DFT results

We ran r2SCAN+rVV10 on C32H32N2O4S4 [P-1] and found that its average Bader charge of C is 0.16 e, its average Bader charge of H is 0.03 e, its average Bader charge of O is -1.21 e, its average Bader charge of N is -1.26 e and its average Bader charge of S is 0.29 e.
When ScPd5In4 [P4/mmm] is calculated with r2SCAN, the average Bader charge of Sc is 1.64 e, the average Bader charge of Pd is -0.79 e and the average Bader charge of In is 0.57 e.
We ran r2SCAN on ZrRuGa [P-62m] and found that its average Bader charge of Zr is 1.60 e, its average Bader charge of Ru is -1.03 e and its average Bader charge of Ga is -0.57 e.
We ran r2SCAN+rVV10 on Ba4AgAuI2 [P2/m] and found that its average Bader charge of Ba is 1.23 e, its average Bader charge of Ag is -1.47 e, its average Bader charge of Au is -1.67 e and its average Bader charge of I is -0.88 e.
When Ag2CoCr2S6 [C2/m] is calculated with r2SCAN, the average Bader charge of Ag is 0.39 e, the average Bader charge of Co is 0.84 e, the average Bader charge of Cr is 1.41 e and the average Bader charge of S is -0.74 e.
When La5Pt6In11 [Cmmm] is calculated with r2SCAN, the average Bader charge of La is 1.52 e, the average Bader charge of Pt is -1.36 e and the average Bader charge of In is 0.05 e.
We ran r2SCAN on Rb2(HF)(BF4)F [Cm] and found that its average Bader charge of Rb is 0.93 e, its average Bader charge of B is 2.52 e, its average Bader charge of H is 0.73 e and its average Bader charge of F is -0.85 e.
We ran r2SCAN on Zr3NiGe2 [Pnma] and found that its average Bader charge of Zr is 1.39 e, its average Bader charge of Ni is -1.05 e and its average Bader charge of Ge is -1.56 e.
When C10H14N8O2 [P-1] is calculated with r2SCAN+rVV10, the average Bader charge of C is 0.70 e, the average Bader charge of H is 0.36 e, the average Bader charge of O is -1.25 e and the average Bader charge of N is -1.19 e.
When Sc2Cu3 [Cmce] is calculated with r2SCAN, the average Bader charge of Sc is 1.50 e and the average Bader charge of Cu is -1.00 e.
When FrKHfO3 [Cmcm] is calculated with r2SCAN, the average Bader charge of Fr is 0.84 e, the average Bader charge of K is 0.83 e, the average Bader charge of Hf is 2.54 e and the average Bader charge of O is -1.40 e.
We ran r2SCAN on LaRuAsF [P4/nmm] and found that its average Bader charge of La is 1.87 e, its average Bader charge of Ru is -0.38 e, its average Bader charge of As is -0.63 e and its average Bader charge of F is -0.86 e.
When RbBiMo2O8 [P21/c] is calculated with r2SCAN, the average Bader charge of Rb is 0.90 e, the average Bader charge of Bi is 2.12 e, the average Bader charge of Mo is 2.73 e and the average Bader charge of O is -1.06 e.
When Li2PbCuF8 [Cmmm] is calculated with r2SCAN+U, the average Bader charge of Li is 0.93 e, the average Bader charge of Pb is 2.50 e, the average Bader charge of Cu is 1.45 e and the average Bader charge of F is -0.73 e.
When Hf2Cr3Mn [C2/m] is calculated with r2SCAN, the average Bader charge of Hf is 1.12 e, the average Bader charge of Cr is -0.48 e and the average Bader charge of Mn is -0.80 e.
When SrPdCuGa2 [I-4m2] is calculated with r2SCAN, the average Bader charge of Sr is 1.41 e, the average Bader charge of Pd is -0.84 e, the average Bader charge of Cu is -0.37 e and the average Bader charge of Ga is -0.10 e.